Calculated properties

Crystal, Space group, System, Functional, Result
RhMgSb, "F-43m, No. 216", -, HSE06, computed bandgap energy 0.00 eV
IrMgLi2, "P-43m, No. 215", (100) surface, r2SCAN, surface formation energy 1.12 J/m²
CuPt-ordered InGaP2, R3m, -, HSE06, "N_v*K* for holes (HSE06) 1.2; smallest eigenvalue of the HSE06 hole effective mass tensor 0.36 m_e; largest principal hole effective mass (HSE06) 1.26 m_e; smallest HSE06 direct gap between the top two valence bands near the band edge 0.07 eV; assured hole complexity factor calculated with the HSE06 hybrid functional 1.2; assured m*_DOS,h (HSE06) 0.54 m_e"
InMgBr3, "Pnma, No. 62", -, HSE06+D3, formation enthalpy -1.28 eV per atom